DFT results

With DFT-HSE06, we obtain for a (111)-cut slab of SrTl3 (ca. 8 Å thick, outermost strontium exchanged for barium) an electron work function of 2.78 eV.

Calculations on Cs3OsO4 in I4/mmm with WC yield a density of states within about 0.4 eV of the Fermi energy of 0.458 states/eV per atom, a DOS spin polarization near EF of 61.81 % and a maximum local spin moment of 0.564 Bohr magnetons.

Calculations on a neutral In-site vacancy (next to 3 Ca, 6 In and 3 Pd) in CaPdIn4 in P2_1/m, #11 (24-atom simulation cell, with respect to the elemental phases) with DFT-r2SCAN yield a defect formation enthalpy ΔHf of 1.59 eV.

With BLYP, we obtain for the (001) surface plane of MnTe2 in Pa-3, #205 (d_slab = 12.6 Å) a magnetic moment per atom of 0.70 μB per atom.

With SG4, we obtain for Sc2LiAgHf2Se8 in Imm2, #44 a me* of 0.35 m_0.

With DFT-PBEsol, we obtain for NbV4W5 in P4/mmm, #123 (remark: without LO-TO splitting) a highest-frequency Γ mode without LO–TO splitting of 325 1/cm.

Calculations on Ta3WMn2 in P4/mmm, #123 with DFT-r2SCAN yield a heat of formation of -0.07 eV per atom.

Calculations on the (101) surface plane of Ca5RhPd4 in P4/mmm, #123 (d_slab = 10.3 Å) with r²SCAN+rVV10 yield a surface energy σ of 1.21 J m⁻².

Calculations on FePt3Au2 in C2/m, #12 with DFT-PBEsol yield a heat of formation of -0.02 eV per atom.

With r²SCAN+SOC, we obtain for the (010) surface plane of Pt7Cu4 in P-1, #2 (d_slab = 13.8 Å) an electron work function of 5.14 eV.

Calculations on a neutral Hg-site vacancy (site 6 of 6) in CdHg6Te7 in Cm, #8 (42-atom simulation cell, with respect to the elemental phases) with DFT (LDA) (remark: doubtful: it includes the strain energy of another functional's geometry) yield a defect formation enthalpy ΔHf of 1.91 eV.

Calculations on MgCdHgS3 in Imm2, #44 with PET-OMat-S (machine-learned potential) yield a heat of formation of -0.73 eV per atom.

With DFT-r2SCAN, we obtain for Al substituting for Cr in AlB2-type CrB2 in P6/mmm (12.5% Al) a density of states within about 0.4 eV of the Fermi energy of 0.346 states/eV per atom, a DOS spin polarization near EF of 51.48 %, a net μ_spin per cell of 13.68 Bohr magnetons and a maximum local spin moment of 2.078 Bohr magnetons.

With DFT-HSE06, we obtain for MgNbOsGa in F-43m, #216 a calculated bandgap of 0.96 eV.

With DFT-r2SCAN, we obtain for a P dopant on a Se site in chalcopyrite AgAlSe2 in I-42d, #122 (1/16 substitution) a net μ_spin per cell of 1 Bohr magnetons and a maximum local spin moment of 0.299 Bohr magnetons.

Calculations on the (110) surface plane of Au3Sn2Bi2 in C2/m, #12 (d_slab = 8.1 Å) with r²SCAN+SOC (remark: doubtful) yield a density of states within about 0.2 eV of the Fermi energy of 0.425 states/eV per atom.